When In-doped wurtzite AlN with In on 8.33% of cation sites ((0001) film at -2% biaxial strain, one quasi-random Al44In4N48 cell, uniform polarization reversal through the layered hexagonal structure) is calculated with HSE06 on r2SCAN+rVV10 geometries, the calculated band gap (at the transition state) is 4.4 eV.
We ran harmonic transition-state theory on optB88-vdW//rev-vdW-DF2 on the reaction cyclo[C(CHC)CCCHCH]* → CCHCHC(C)CHC* on Ir(111) (remark: the same calculation in rev-vdW-DF2 missed its lab check on barriers; the saddle has no imaginary mode on a rigid slab; DFT didn't follow the whole path) and found that its lg(k_fwd/s⁻¹) at 200 °C is 10.6, its lg(k_fwd/s⁻¹) at 300 °C is 11.0, its lg(k_fwd/s⁻¹) at 400 °C is 11.3 and its lg(k_rev/s⁻¹) at 300 °C is 4.4.
We ran HSE06 on r2SCAN geometries on a Ga atom (bonded to 4 O at 1.84 to 1.88 Å) in non-crystalline InGaZnO₄ formed by cooling at 270 kelvin per picosecond (defect-free, quenched sample 4) (remark: such values missed their lab check; a learned potential made the glass; the sign means little, as η is near 1) and found that its ⁷¹Ga quadrupole coupling constant (C_Q) is 8.4 MHz.
We ran transition-state theory on r2SCAN-D4//PBE0-D3(BJ) on the gas-phase reaction GaH2(NMe2) → GaH3 + MeN=CH2 (remark: not checked against measurements; the saddle lies below the separated products) and found that its log10[k∞(200 °C)/s⁻¹] is -3.0, its log10[k∞(300 °C)/s⁻¹] is -0.1 and its log10[k∞(400 °C)/s⁻¹] is 1.9.
When an isolated pair of neutral Pd and Au atoms (lowest electronic state found, relative to the separate atoms) is calculated with scalar-relativistic PBE0 (remark: not checked against measurements), the pair interaction energy at an interatomic distance of 0.9 Å is 448.3 eV, the pair interaction energy at an interatomic distance of 1 Å is 279.6 eV, the pair interaction energy at an interatomic distance of 1.1 Å is 178.5 eV, the pair interaction energy at an interatomic distance of 1.2 Å is 115.3 eV, the pair interaction energy at an interatomic distance of 1.3 Å is 75.06 eV and the pair interaction energy at an interatomic distance of 1.4 Å is 48.09 eV.
We ran PBE0-D3(BJ)//ωB97X-D3(BJ) on the gas-phase ion-pair formation e⁻ + Ir(thd) → Ir⁻ + thd⁺ (rearranged) + e⁻ (thd: 2,2,6,6-tetramethyl-3,5-heptanedionato) (remark: not checked against measurements) and found that its Eth (thermochemical, 0 K) is 7.94 eV.
When the abstraction reaction RhCl(CO)₂ + SiCl₃ → Rh(CO)₂ + SiCl₄ in the gas phase is calculated with CCSD(T)//ωB97X-D3(BJ) (remark: the same calculation in ωB97M-V missed its lab check on transition metals' reaction enthalpies), the ΔrH(298 K) is -80.6 kJ/mol.
We ran ωB97M-V//ωB97X-D3(BJ) on gaseous BaBr⁻ (anion of: barium monobromide) and found that its spin multiplicity of the lowest electronic state is 1.
When the reaction Si-O + HCl → Si-Cl + H-O of one molecule with one Si-O bond in amorphous SiO₂ with one OH group per six Si atoms (Si₃₆O₇₅H₆ model) (at one 1.6 Å bond picked as typical, with the attacked Si bonded to 4 O, and the leaving O to 2 Si at an angle of 150° to the bond) is calculated with transition-state theory on r2SCAN+rVV10 (remark: not checked against measurements; the glass is a bond-switching model; may be several orders of magnitude too high; no tunnelling or back reaction), the intrinsic rate constant at 25 °C with the molecule in place at the bond (log10 of the value in s⁻¹) is -24.6 and the log10 of the number of reactions per bond per second at 25 °C when equilibrated with the gas at 1 bar is -24.9.
When chain-C6 adsorbed on Mo(110) (chain-C6: a chain of bare carbon atoms) is calculated with rev-vdW-DF2 (remark: this method missed its lab check), the formation energy (reference species: CH₄(g), H₂(g)) is 6.62 eV.
When polar orthorhombic (Pca21) ZrO2 with Al on 6.25% of the cation sites and compensating vacancies on 1.56% of the O sites ((001) film at 0% biaxial strain, one quasi-random Zr30Al2O63 cell, uniform polarization reversal with oxygen crossing the cation planes, through Pbcm) is calculated with r2SCAN (remark: not checked against measurements), the ΔEsw (switching barrier) is 146.6 meV per formula unit, the relative energy of the reversed state (initial state = 0, dopants not redistributed) is 15.3 meV per formula unit and the spontaneous polarisation along c, taken as half the switched charge is 75.0 μC/cm².
When O vacancy with added H near the amorphous Al₂O₃/amorphous InGaZnO₄ interface (5.1 Å into the amorphous Al2O3 from interface 2) is calculated with HSE06 (remark: one site in one model; includes a wider rearrangement of the stack; a lower structure may be missing; the passivant doesn't stay bonded at the defect; its depth differs with its charge; not checked against measurements), the H binding energy relative to interstitial H 5.2 Å into a-Al₂O₃, positive if bound, EF at the VBM of a-InGaZnO₄ is -0.11 eV, the Eb (positive if bound) vs. interstitial H 5.2 Å into amorphous Al₂O₃, EF at mid-gap of amorphous InGaZnO₄ is -0.11 eV and the binding energy relative to interstitial H 5.2 Å into amorphous Al₂O₃, bound positive, Fermi level at the amorphous InGaZnO₄ conduction band edge is -0.11 eV.
When substitutional Cu on Ni sites at the Σ3 (112)[11̄0] STGB in CsCl-structured NiAl (1.24 solute atoms per nm²) is calculated with PBEsol (remark: not checked against measurements), the E_seg at the most stable site vs. the same site type in bulk NiAl (negative if bound) is -0.14 eV.
We ran HSE06 + Boltzmann transport with a constant mean free path on B2 CdCa in No. 221 (r2SCAN structure) (remark: the same calculation in r2SCAN missed its lab check) and found that its ordinary Hall coefficient for ωcτ ≪ 1 at 295 K (RH < 0 for electrons) is 0.383 ×10⁻¹⁰ m³/C.
We ran r2SCAN+rVV10 on a Hf atom (in C11H24HfN3, which has no bond to the surface; bonded to 3 N and 5 C) of reacted HfCp(NMe2)3 (turned into C11H24HfN3 (with H from the slab, with no bond to the surface)) on Ru(0001) with 1 ML of H in fcc sites (coverage 0.99 per nm²) (remark: other products may be lower) and found that its minimum bond distance r_min(Hf–N) is 1.99 angstrom, its largest bonded Hf–N distance is 2.31 angstrom, its minimum bond distance r_min(Hf–C) is 2.47 angstrom, its largest bonded Hf–C distance is 2.52 angstrom and its vertical offset Δz from the highest non-H atom of the pre-adsorption surface is 4.7 angstrom.
When thermal ALD of NiSi on Ni/Si-terminated NiSi(111) from Ni(iPr-amd)2, then SiH3N(CH3)2 (doses: 10 Pa for 2 s then 100 Pa for 10 s, with 5 s purges, iPr-amd: N,N'-diisopropylacetamidinate) is calculated with a mean-field microkinetic model on optB88-vdW//rev-vdW-DF2 (worse than guessing on published processes) (remark: this model missed its lab check; growth from the precursor alone may be false; the precursor already loosens a ligand as it lands; the model has no sink for the precursor's carbon, so any that stays limits growth; no growth of NiSi, with solid SiC favoured; that may be false, as this functional puts deposition too far uphill), the net Ni GPC at 300 °C is 0.00 atoms/nm² and the net Si GPC at 300 °C is 0.00 atoms/nm².
We ran r2SCAN+rVV10//rev-vdW-DF2 on the reaction SiClF₃* → SiClF₂* + F* on Ru/Si-terminated CsCl-type RuSi(110) (remark: the same calculation in rev-vdW-DF2 missed its lab check; the saddle is mainly another motion than the bond's breaking) and found that its Ea from the adsorbed reactant is 0.96 eV and its transition-state energy referenced to the vapor-phase reactant is 0.63 eV.
We ran ωB97X-D3(BJ) on gaseous ScH2(NH2) (name: amidodihydridoscandium) and found that its zero point energy (ZPE) is 0.925 eV, its harmonic wavenumber of the lowest-frequency vibration is 222 1/cm and its ω_max (harmonic) is 3625 1/cm.
We ran rev-vdW-DF2 on surface decomposition of COH* to CO* + H* on the Si termination of NiSi₂(111) (remark: not checked against measurements) and found that its ΔE of reaction with adsorbates at infinite separation is -0.66 eV.
We ran r2SCAN on interstitial H at the Σ9 (221)[11̄0] symmetric tilt grain boundary in CsCl-type RuAl (one solute atom per 0.80 nm²) (remark: not checked against measurements) and found that its Rice-Wang ΔW_sep per solute, no solute migration to a better surface site after cleavage (< 0 embrittling) is -0.54 eV, its change in ideal work of separation per area, solute remaining where cleavage leaves it is -0.11 J m-2 and its free-surface segregation energy from an interstitial site in bulk RuAl (negative if bound), solute left where the cleavage finds it is -0.99 eV.
When the gas-phase ligand exchange Ga(C2H5)3 + Si2H6 → GaH(C2H5)2 + CH3CH2SiH2SiH3 is calculated with ωB97X-D3(BJ), the length of the newly formed Ga–H bond in the first product is 1.58 angstrom, the Mayer's bond order for the new gallium-hydrogen bond in the first-listed product is 0.95, the Hirshfeld partial charge on the Ga atom of the first product is 0.46 e, the Si–C internuclear separation for the new bond in the second-listed product is 1.88 angstrom, the Mayer bond order of the new Si-C bond in the second product is 1.07 and the partial atomic charge (Hirshfeld) of the reaction-center Si in product 2 is 0.23 e.
When CuIrB in No. 43 (r2SCAN structure, axes c < a < b) is calculated with r2SCAN + Boltzmann transport with a constant mean free path (remark: not checked against measurements), the transverse Lorentz-force magnetoresistance Δρ/ρ (mean over three axes, B × MFP = 100 T nm) is 2.7 %, the transverse Lorentz-force magnetoresistance Δρ/ρ (mean over three axes, B × MFP = 1000 T nm) is 70 %, the longitudinal orbital MR (three-axis average, field × mean free path = 100 T nm) is 1.2 % and the longitudinal orbital MR (three-axis average, field × mean free path = 1000 T nm) is 22 %.
When the reaction Ti(CH₃)₂* + H* → Ti(CH₃)* + CH₄* on Al-terminated Al₃Ti(110) is calculated with r2SCAN+rVV10//rev-vdW-DF2 (remark: this method puts whole depositions too far uphill), the ΔE of reaction with adsorbates at infinite separation is 0.10 eV.
When the reaction benzaldehyde → C7H5O* + H* (by C-H scission, on the surface's metal atoms) on bare TiN(100) surface (1.16 nm² cell) is calculated with optB88-vdW//r2SCAN+rVV10 (remark: not checked against measurements; the product is barely a minimum), the energy of the adsorbed products relative to the separated reactants is -0.23 eV.